Task: estimate the PBE result for the (010) surface of SnSiO4 in Cmmm (16.1 Å film).
Answer: ionization potential (IP) 7.0 eV

Task: estimate the optB86b-vdW result for the germanium-IV(110) surface (9.8 Å film, hydrogen-capped) (remark: doubtful: it includes the strain energy of another functional's geometry).
Answer: surface energy referenced to the bulk and molecular H2 0.667 J m-2

Q: What does vdW-DF-cx give for the (001) surface of Ruddlesden-Popper Ba2ZrO4 in I4/mmm (20.2 Å film)?
A: The calculated E_g is 2.9 eV.

Task: estimate the LDA result for ordered GaTe0.5S0.5 in #31.
Answer: enthalpy of formation -0.4 eV atom⁻¹